r2SCAN+rVV10 predicts that monoclinic C7H8O2S (#14) has a dNN(C–H) of 1.08 Å, a shortest C–C distance of 1.39 Å and a dNN(O–S) of 1.45 Å.

r2SCAN+rVV10 with HSE06 band edges gives the point defect As_S in beta-gallium monosulfide (defect formation energy minimized over growth conditions) a formation energy E_f of the defect with charge 0 for a Fermi level at the top of the valence band of 1.41 eV and a formation energy E_f of the defect with charge -1 for a Fermi level at the top of the valence band of 1.93 eV.

r2SCAN gives the cubic gallium molybdenum selenide GaMo4Se8 (111) surface (#216) (top layer Ga, then Se, from the bulk band edges) an EA of 5.32 eV.

r2SCAN+rVV10 with HSE06 band edges predicts that the point defect Cl_O in monoclinic titanium tin oxide TiSnO3 (#11) (2e site (0.81, 0.25, 0.33)) has a PL FWHM (300 K, hole capture, initial charge 0) of 0.53 eV.

r2SCAN predicts that the rhombohedral Cu3VSeS3 (02-21) surface (#160) (top layer 3 Cu, then S, from the bulk band edges) has an EA of 4.78 eV.

r2SCAN predicts that the (101) surface of BaOs2P2 (I4/mmm) (ending in half a plane of Ba over Os) has a direction-averaged surface stress (tensile positive) of 1.1 N/m.

r2SCAN with HSE06 band edges gives the point defect Mg_Si in 4H-carborundum (Wyckoff site 2a, x = 0, y = 0, z = 0) (remark: further charges may be stable) a (-1/-2) thermodynamic transition level above the valence band edge of 1.28 eV and a (-1/-2) thermodynamic transition level below the conduction band edge of 1.86 eV.

r2SCAN gives the tetragonal Pd-Pt-Ag-Zn compound PdPtAgZn (101) surface (#99) (top layer half a layer of Pd, then Ag and, on the other side, top layer half a layer of Pd, then Zn) a mean surface excess energy per unit area of 1.55 J/m2 and an average isotropic surface stress (positive = tensile) of 1.4 N/m.